ordered BiInTe₁.₅S₁.₅ in Pm | r2SCAN+D3(BJ) | formation energy: -0.4 eV/atom
C₆H₄Br₂O₂Se in Pc | r2SCAN+D3(BJ) | formation energy: -0.1 eV/atom
C₅₆H₆₂Sn₂ in P-1 | PET-OMat-S+D3(BJ) (machine-learned potential) | formation energy: -0.1 eV/atom
Zn₂Si in Fm-3m | DFT (r2SCAN) | formation energy: 0.1 eV/atom
Ag₆CaSb₂ in P4/mmm | DFT (PBEsol) | formation energy: -0.2 eV/atom
FeTl₂Se₂ in Ibam | PET-OMat-S (machine-learned potential) (remark: not the ground state) | formation energy: -0.3 eV/atom
Na2NiH4 in I4/mmm | hybrid DFT (HSE06) | formation energy: -0.2 eV/atom
TaMg₂N₃ in C2/m | DFT (PBEsol) | formation energy: -1.2 eV/atom
Rh₅Cr in P4/mmm | DFT (PBEsol) | formation energy: 0.0 eV/atom
Mo₃Ru in P2₁/m | DFT (PBEsol) | formation energy: 0.2 eV/atom
ordered ScAs₀.₅Sb₀.₅ in P6₃/mmc | hybrid DFT (HSE06) (remark: doubtful: it includes the strain energy of another functional's geometry) | formation energy: -1.4 eV/atom
La4GePTe2 in Imma, Imma order with 46% unlike pairs | DFT (r2SCAN) | formation energy: -1.7 eV/atom
Mg₄CsSbP₂ in P4/mmm | mBEEF | formation energy: -0.7 eV/atom
BaPd2Zn in Pmmn | hybrid DFT (HSE06) | formation energy: -0.7 eV/atom
ordered In₀.₂₅Al₀.₅Ga₀.₂₅Sb₀.₇₅As₀.₂₅ in Pm | PBEsol+D3(BJ) (remark: doubtful: it includes the strain energy of another functional's geometry) | formation energy: -0.1 eV/atom
PbPd₇P₂ in I4/mmm | r2SCAN+SOC (remark: doubtful: it includes the strain energy of another functional's geometry) | formation energy: -0.4 eV/atom